Calculated properties

crystal	space group	case	method	remark	result
ordered Cs$_{0.5}$Rb$_{0.5}$MgSb	P4mm, No. 99	-	PBEsol+D3(BJ)	-	volume 32.5 Å³/atom
GaAgAu$_2$	I4/mmm, No. 139	-	LDA	doubtful: it includes the strain energy of another functional's geometry	formation energy -0.10 eV/atom
Nb2GaP	R-3m	-	PBEsol	-	density of states within about 0.2 eV of the Fermi level 0.578 states/eV per atom; mean Fermi velocity 4.224 10⁵ m/s; shear modulus (Hill average) 63.74 GPa; Young's modulus (Hill average) 167.6 GPa; elastic constant C11 243.8 GPa; elastic constant C12 105.0 GPa
ordered Rb$_{0.25}$K$_{0.5}$Na$_{0.25}$Br	P2/m, No. 10	+3% biaxial strain in the (001) plane, other dimensions held	optPBE-vdW	-	calculated band gap 3.92 eV
ZrZnCu	P-6m2	-	MACE-MPA-0 (machine-learned potential)	-	volume 16.5 Å³/atom
K2GeBr4	C2/m	on the lattice of K2SnBr4	PBEsol	without LO-TO splitting	highest zone-center phonon frequency 145 cm-1
CuTaGe	P6$_3$/mmc, No. 194	-	AM05	-	density of states within about 0.2 eV of the Fermi level 0.696 states/eV per atom
ordered TiRh$_2$Si$_{0.5}$Ge$_{0.5}$	Cmmm, No. 65	+1.5% biaxial strain in the (001) plane, other dimensions held	HISS	-	density of states within about 0.2 eV of the Fermi level 0.097 states/eV per atom; energy relative to the unstrained cell 11.50 meV/atom; mean in-plane stress, positive in tension 8.771 GPa